Computed values

At the PBEsol on r²SCAN+rVV10 geometries level, a freestanding HfO2 membrane with (-111) faces and 6 cation layers, derived from the monoclinic P21/c polymorph (unpassivated, 44 Å² cell containing 2 Dy_Hf and 1 oxygen vacancy, dopants in the second cation layer from the surface) (remark: the same calculation in r2SCAN+rVV10 missed its lab check; includes a move of the O vacancy to the surface) shows a segregation energy of Dy from the film's middle, negative if favorable of -0.488 eV per Dy.